First-principles data

Q: What does GGA-PBEsol give for CsK2TlF4 [Cm]?
A: The formation energy is -2.40 eV/atom.